Task: estimate the r2SCAN result for Cr<sub>4</sub>InGaN<sub>2</sub> (P-6m2).
Answer: mean Bader charge (Cr) 1.04 e, mean Bader charge (In) -0.39 e, mean Bader charge (Ga) -0.54 e and mean Bader charge (N) -1.61 e

Q: What does r2SCAN give for Hf<sub>2</sub>Ni<sub>3</sub>AgAl<sub>2</sub> (P3m1)?
A: The interband ε2 (3 eV) is 16 and the interband ε2 (5 eV) is 9.7.

Q: What does r2SCAN give for Y7Co2Te2 (Imm2)?
A: The magnetic moment is 0.00 μB/atom.

Task: estimate the r2SCAN result for Ca<sub>3</sub>Pt<sub>7</sub>Cu<sub>2</sub> (R-3m).
Answer: electrons per atom (filled shells, Pt 5d) 9.2, band centre from the Fermi level (filled shells, Pt 5d) -3.33 eV, electrons per atom (filled shells, Cu 3d) 9.8 and band centre from the Fermi level (filled shells, Cu 3d) -2.67 eV

Task: estimate the r²SCAN+U result for RaCuO<sub>2</sub> (Cmcm).
Answer: formation energy -1.80 eV/atom

Q: What does r2SCAN give for NaSn(CO<sub>3</sub>)(PO<sub>4</sub>) (P2<sub>1</sub>/m)?
A: The electron mass (along b) is 0.52 m_e, the electron mass (at 7° from [101]) is 0.82 m_e and the electron mass (at 21° from the normal to the bc plane) is 0.86 m_e.

Q: What does r2SCAN give for ZnCrN<sub>2</sub> (Pna2<sub>1</sub>)?
A: The magnetisation is 0.52 T and the spin polarisation at Fermi level is 100 %.

Q: What does r²SCAN+U+rVV10 give for TlCdFe2I8 (P1)?
A: The nearest neighbours (Fe–I) is 2.52 Å, the nearest neighbours (Cd–I) is 2.87 Å and the nearest neighbours (Tl–I) is 3.37 Å.